Simulation summary

Al10MgO16 (R3m) by Boltzmann equation in the hybrid HSE06 -> fractional contribution of the wave-like channel to κ_ph at T = 300 K (BTE, HSE06 force constants) 6.19 %, κ_L,max/κ_L,min at 300 K (HSE06, BTE) 1.04, lattice thermal conductivity along the least conductive direction at 300 K (BTE, HSE06) 24.74 W/mK, mean ratio of phonon linewidth to phonon frequency at 300 K from the Boltzmann equation with HSE06 force constants 0.83 %, orientation-averaged phonon thermal conductivity at 300 K calculated with the HSE06 hybrid functional 25.4 W/mK
germanium monoxide (P212121) by Boltzmann equation in the hybrid HSE06 -> fractional contribution of the wave-like channel to κ_ph at T = 300 K (BTE, HSE06 force constants) 9.00 %, κ_L,max/κ_L,min at 300 K (HSE06, BTE) 1.07, lattice thermal conductivity along the least conductive direction at 300 K (BTE, HSE06) 2.66 W/mK, mean ratio of phonon linewidth to phonon frequency at 300 K from the Boltzmann equation with HSE06 force constants 2.70 %, orientation-averaged phonon thermal conductivity at 300 K calculated with the HSE06 hybrid functional 2.7 W/mK
ordered CdSnAs1.5P0.5 (C2) by Boltzmann equation in the hybrid HSE06 -> fractional contribution of the wave-like channel to κ_ph at T = 300 K (BTE, HSE06 force constants) 0.63 %, HSE06 average phonon linewidth-to-frequency ratio at 300 K 1.3 %
BiAl2P (I-42d) by Boltzmann equation in the hybrid HSE06 -> fractional contribution of the wave-like channel to κ_ph at T = 300 K (BTE, HSE06 force constants) 0.43 %, κ_L,max/κ_L,min (HSE06, 300 K) 1.18, smallest eigenvalue of the HSE06 κ_l tensor at 300 K 20.44 W/mK, HSE06 average phonon linewidth-to-frequency ratio at 300 K 0.5 %, orientationally averaged κ_ph at T = 300 K from the BTE with HSE06 force constants 22.93 W/mK
AlZnSbTe (R3m) by Boltzmann equation in the hybrid HSE06 -> fractional contribution of the wave-like channel to κ_ph at T = 300 K (BTE, HSE06 force constants) 0.26 %, κ_L,max/κ_L,min at 300 K (HSE06, BTE) 1.13, lattice thermal conductivity along the least conductive direction at 300 K (BTE, HSE06) 14.23 W/mK, HSE06 average phonon linewidth-to-frequency ratio at 300 K 0.6 %, orientation-averaged phonon thermal conductivity at 300 K calculated with the HSE06 hybrid functional 15.44 W/mK
Sn5Te6 (R-3m) by Boltzmann equation in the hybrid HSE06+D3 (remark: relaxed again to a volume 9% smaller than its try's) -> fractional contribution of the wave-like channel to κ_ph at T = 300 K (BTE, HSE06 force constants) 9.56 %, mean ratio of phonon linewidth to phonon frequency at 300 K from the Boltzmann equation with HSE06 force constants 1.54 %
NbGaSr2O6 (I4/m) by Boltzmann equation in the hybrid HSE06 -> fractional contribution of the wave-like channel to κ_ph at T = 300 K (BTE, HSE06 force constants) 15.77 %, κ_L,max/κ_L,min at 300 K (HSE06, BTE) 1.22, lattice thermal conductivity along the least conductive direction at 300 K (BTE, HSE06) 3.69 W/mK, mean ratio of phonon linewidth to phonon frequency at 300 K from the Boltzmann equation with HSE06 force constants 3.53 %, orientation-averaged phonon thermal conductivity at 300 K calculated with the HSE06 hybrid functional 3.96 W/mK
LuTiTaO6 (P21/c) by Boltzmann equation in the hybrid HSE06 -> fractional contribution of the wave-like channel to κ_ph at T = 300 K (BTE, HSE06 force constants) 17.21 %, κ_L,max/κ_L,min at 300 K (HSE06, BTE) 1.67, lattice thermal conductivity along the least conductive direction at 300 K (BTE, HSE06) 2.39 W/mK, mean ratio of phonon linewidth to phonon frequency at 300 K from the Boltzmann equation with HSE06 force constants 2.12 %, orientation-averaged phonon thermal conductivity at 300 K calculated with the HSE06 hybrid functional 3.02 W/mK
stannite InZn2CuSe4 by Boltzmann equation in the hybrid HSE06 -> fractional contribution of the wave-like channel to κ_ph at T = 300 K (BTE, HSE06 force constants) 1.90 %, κ_L,max/κ_L,min at 300 K (HSE06, BTE) 1.04, lattice thermal conductivity along the least conductive direction at 300 K (BTE, HSE06) 7.75 W/mK, mean ratio of phonon linewidth to phonon frequency at 300 K from the Boltzmann equation with HSE06 force constants 1.71 %, orientation-averaged phonon thermal conductivity at 300 K calculated with the HSE06 hybrid functional 7.85 W/mK
wurtzite-derived magnesium germanium nitride by Boltzmann equation in the hybrid HSE06 -> fractional contribution of the wave-like channel to κ_ph at T = 300 K (BTE, HSE06 force constants) 0.43 %, κ_L,max/κ_L,min at 300 K (HSE06, BTE) 1.08, smallest eigenvalue of the HSE06 κ_l tensor at 300 K 64.2 W/mK, mean ratio of phonon linewidth to phonon frequency at 300 K from the Boltzmann equation with HSE06 force constants 0.40 %, orientationally averaged κ_ph at T = 300 K from the BTE with HSE06 force constants 67.02 W/mK
defect chalcopyrite zinc gallium telluride (I-4) by Boltzmann equation in the hybrid HSE06 -> fractional contribution of the wave-like channel to κ_ph at T = 300 K (BTE, HSE06 force constants) 0.77 %, κ_L,max/κ_L,min at 300 K (HSE06, BTE) 1.22, lattice thermal conductivity along the least conductive direction at 300 K (BTE, HSE06) 4.88 W/mK, mean ratio of phonon linewidth to phonon frequency at 300 K from the Boltzmann equation with HSE06 force constants 0.84 %, orientationally averaged κ_ph at T = 300 K from the BTE with HSE06 force constants 5.24 W/mK, HSE06 mean lattice thermal conductivity κ_lat at 300 K including boundary scattering in 20 nm grains 1.35 W/mK
grossite calcium dialuminate by Boltzmann equation in the hybrid HSE06 -> fractional contribution of the wave-like channel to κ_ph at T = 300 K (BTE, HSE06 force constants) 7.15 %, κ_L,max/κ_L,min at 300 K (HSE06, BTE) 1.49, lattice thermal conductivity along the least conductive direction at 300 K (BTE, HSE06) 8.21 W/mK, mean ratio of phonon linewidth to phonon frequency at 300 K from the Boltzmann equation with HSE06 force constants 1.19 %, orientation-averaged phonon thermal conductivity at 300 K calculated with the HSE06 hybrid functional 9.79 W/mK
ThTi2O6 (C2/m) by Boltzmann equation in the hybrid HSE06 -> fractional contribution of the wave-like channel to κ_ph at T = 300 K (BTE, HSE06 force constants) 18.84 %, mean ratio of phonon linewidth to phonon frequency at 300 K from the Boltzmann equation with HSE06 force constants 7.78 %, orientation-averaged phonon thermal conductivity at 300 K calculated with the HSE06 hybrid functional 3.21 W/mK
monoclinic Cu2SiS3 by Boltzmann equation in the hybrid HSE06 -> fractional contribution of the wave-like channel to κ_ph at T = 300 K (BTE, HSE06 force constants) 6.26 %, κ_L,max/κ_L,min at 300 K (HSE06, BTE) 1.34, smallest eigenvalue of the HSE06 κ_l tensor at 300 K 2.47 W/mK, mean ratio of phonon linewidth to phonon frequency at 300 K from the Boltzmann equation with HSE06 force constants 4.79 %, orientationally averaged κ_ph at T = 300 K from the BTE with HSE06 force constants 2.77 W/mK; vs experimental value: thermal conductivity 1.2 W/(m K) (low-temperature allotrope, polycrystal, 298 K)
CuTmTe2 (P3m1) by Boltzmann equation in the hybrid HSE06 -> fractional contribution of the wave-like channel to κ_ph at T = 300 K (BTE, HSE06 force constants) 3.00 %, κ_L,max/κ_L,min at 300 K (HSE06, BTE) 1.26, lattice thermal conductivity along the least conductive direction at 300 K (BTE, HSE06) 2.33 W/mK, mean ratio of phonon linewidth to phonon frequency at 300 K from the Boltzmann equation with HSE06 force constants 2.80 %, orientationally averaged κ_ph at T = 300 K from the BTE with HSE06 force constants 2.73 W/mK, HSE06 mean lattice thermal conductivity κ_lat at 300 K including boundary scattering in 20 nm grains 0.970 W/mK
TiBa4O6 (R-3c) by Boltzmann equation in the hybrid HSE06 -> fractional contribution of the wave-like channel to κ_ph at T = 300 K (BTE, HSE06 force constants) 25.70 %, κ_L,max/κ_L,min at 300 K (HSE06, BTE) 1.23, smallest eigenvalue of the HSE06 κ_l tensor at 300 K 1.70 W/mK, mean ratio of phonon linewidth to phonon frequency at 300 K from the Boltzmann equation with HSE06 force constants 6.78 %, orientationally averaged κ_ph at T = 300 K from the BTE with HSE06 force constants 1.83 W/mK
double perovskite barium nickel tungstate by Boltzmann equation in the hybrid HSE06 -> fractional contribution of the wave-like channel to κ_ph at T = 300 K (BTE, HSE06 force constants) 5.12 %, mean ratio of phonon linewidth to phonon frequency at 300 K from the Boltzmann equation with HSE06 force constants 1.48 %
CaNdAlO4 (I4mm) by Boltzmann equation in the hybrid HSE06 -> fractional contribution of the wave-like channel to κ_ph at T = 300 K (BTE, HSE06 force constants) 8.23 %, κ_L,max/κ_L,min at 300 K (HSE06, BTE) 1.36, smallest eigenvalue of the HSE06 κ_l tensor at 300 K 5.47 W/mK, mean ratio of phonon linewidth to phonon frequency at 300 K from the Boltzmann equation with HSE06 force constants 2.98 %, orientationally averaged κ_ph at T = 300 K from the BTE with HSE06 force constants 6.77 W/mK
BaY2NiO5 (Immm) by Boltzmann equation in the hybrid HSE06 -> fractional contribution of the wave-like channel to κ_ph at T = 300 K (BTE, HSE06 force constants) 18.00 %, HSE06 average phonon linewidth-to-frequency ratio at 300 K 5.5 %
Sc2GeO5 (C2/c) by Boltzmann equation in the hybrid HSE06 -> fractional contribution of the wave-like channel to κ_ph at T = 300 K (BTE, HSE06 force constants) 7.74 %, κ_L,max/κ_L,min at 300 K (HSE06, BTE) 1.17, lattice thermal conductivity along the least conductive direction at 300 K (BTE, HSE06) 9.17 W/mK, HSE06 average phonon linewidth-to-frequency ratio at 300 K 1.2 %, orientation-averaged phonon thermal conductivity at 300 K calculated with the HSE06 hybrid functional 9.85 W/mK
copper aluminum ditelluride (I-42d) by Boltzmann equation in the hybrid HSE06 -> fractional contribution of the wave-like channel to κ_ph at T = 300 K (BTE, HSE06 force constants) 1.24 %, κ_L,max/κ_L,min (HSE06, 300 K) 1.02, smallest eigenvalue of the HSE06 κ_l tensor at 300 K 8.34 W/mK, HSE06 average phonon linewidth-to-frequency ratio at 300 K 1.1 %, orientationally averaged κ_ph at T = 300 K from the BTE with HSE06 force constants 8.39 W/mK; vs experimental value: thermal conductivity 0.032 W/(cm K) (chalcopyrite)
MgZnS2 (P-4m2) by Boltzmann equation in the hybrid HSE06 -> fractional contribution of the wave-like channel to κ_ph at T = 300 K (BTE, HSE06 force constants) 1.00 %, κ_L,max/κ_L,min (HSE06, 300 K) 1.25, smallest eigenvalue of the HSE06 κ_l tensor at 300 K 14.93 W/mK, HSE06 average phonon linewidth-to-frequency ratio at 300 K 0.9 %, orientationally averaged κ_ph at T = 300 K from the BTE with HSE06 force constants 17.45 W/mK
NbLi6RbO6 (R-3m) by Boltzmann equation in the hybrid HSE06 -> fractional contribution of the wave-like channel to κ_ph at T = 300 K (BTE, HSE06 force constants) 8.87 %, κ_L,max/κ_L,min (HSE06, 300 K) 1.08, smallest eigenvalue of the HSE06 κ_l tensor at 300 K 6.32 W/mK, HSE06 average phonon linewidth-to-frequency ratio at 300 K 2.0 %, orientationally averaged κ_ph at T = 300 K from the BTE with HSE06 force constants 6.49 W/mK
RuCa3NaO6 (R-3c) by Boltzmann equation in the hybrid HSE06 -> fractional contribution of the wave-like channel to κ_ph at T = 300 K (BTE, HSE06 force constants) 12.40 %, HSE06 average phonon linewidth-to-frequency ratio at 300 K 2.3 %
sarcopside-type nickel phosphate by Boltzmann equation in the hybrid HSE06 -> fractional contribution of the wave-like channel to κ_ph at T = 300 K (BTE, HSE06 force constants) 5.00 %, mean ratio of phonon linewidth to phonon frequency at 300 K from the Boltzmann equation with HSE06 force constants 1.65 %
ZnBa2As2 (Ibam) by Boltzmann equation in the hybrid HSE06 -> fractional contribution of the wave-like channel to κ_ph at T = 300 K (BTE, HSE06 force constants) 9.51 %, κ_L,max/κ_L,min at 300 K (HSE06, BTE) 1.53, lattice thermal conductivity along the least conductive direction at 300 K (BTE, HSE06) 1.05 W/mK, mean ratio of phonon linewidth to phonon frequency at 300 K from the Boltzmann equation with HSE06 force constants 2.74 %, orientationally averaged κ_ph at T = 300 K from the BTE with HSE06 force constants 1.31 W/mK, HSE06 mean lattice thermal conductivity κ_lat at 300 K including boundary scattering in 20 nm grains 0.724 W/mK
Fe2AlO5B (Pbam) by Boltzmann equation in the hybrid HSE06 -> fractional contribution of the wave-like channel to κ_ph at T = 300 K (BTE, HSE06 force constants) 10.11 %, mean ratio of phonon linewidth to phonon frequency at 300 K from the Boltzmann equation with HSE06 force constants 1.91 %
manganese(IV) selenite (P21/c) by Boltzmann equation in the hybrid HSE06 -> fractional contribution of the wave-like channel to κ_ph at T = 300 K (BTE, HSE06 force constants) 2.17 %, mean ratio of phonon linewidth to phonon frequency at 300 K from the Boltzmann equation with HSE06 force constants 1.16 %
GaAlSb2 (R3m) by Boltzmann equation in the hybrid HSE06 -> fractional contribution of the wave-like channel to κ_ph at T = 300 K (BTE, HSE06 force constants) 0.13 %, κ_L,max/κ_L,min at 300 K (HSE06, BTE) 1.06, lattice thermal conductivity along the least conductive direction at 300 K (BTE, HSE06) 41.80 W/mK, mean ratio of phonon linewidth to phonon frequency at 300 K from the Boltzmann equation with HSE06 force constants 0.36 %, orientationally averaged κ_ph at T = 300 K from the BTE with HSE06 force constants 43.34 W/mK, HSE06 mean lattice thermal conductivity κ_lat at 300 K including boundary scattering in 20 nm grains 4.34 W/mK
CdBa2S3 (Pnma) by Boltzmann equation in the hybrid HSE06 -> fractional contribution of the wave-like channel to κ_ph at T = 300 K (BTE, HSE06 force constants) 11.81 %, κ_L,max/κ_L,min at 300 K (HSE06, BTE) 1.89, smallest eigenvalue of the HSE06 κ_l tensor at 300 K 1.00 W/mK, mean ratio of phonon linewidth to phonon frequency at 300 K from the Boltzmann equation with HSE06 force constants 2.91 %, orientationally averaged κ_ph at T = 300 K from the BTE with HSE06 force constants 1.38 W/mK
ordered CdSe0.5S0.5 (P3m1) by Boltzmann equation in the hybrid HSE06 -> fractional contribution of the wave-like channel to κ_ph at T = 300 K (BTE, HSE06 force constants) 1.00 %, κ_L,max/κ_L,min at 300 K (HSE06, BTE) 1.02, lattice thermal conductivity along the least conductive direction at 300 K (BTE, HSE06) 10.12 W/mK, mean ratio of phonon linewidth to phonon frequency at 300 K from the Boltzmann equation with HSE06 force constants 2.00 %, orientation-averaged phonon thermal conductivity at 300 K calculated with the HSE06 hybrid functional 10.19 W/mK
BiMg2InN4 (Pmn21) by Boltzmann equation in the hybrid HSE06 -> fractional contribution of the wave-like channel to κ_ph at T = 300 K (BTE, HSE06 force constants) 0.26 %, κ_L,max/κ_L,min at 300 K (HSE06, BTE) 1.69, lattice thermal conductivity along the least conductive direction at 300 K (BTE, HSE06) 34.75 W/mK, mean ratio of phonon linewidth to phonon frequency at 300 K from the Boltzmann equation with HSE06 force constants 0.42 %, orientationally averaged κ_ph at T = 300 K from the BTE with HSE06 force constants 44.94 W/mK, HSE06 mean lattice thermal conductivity κ_lat at 300 K including boundary scattering in 20 nm grains 5.87 W/mK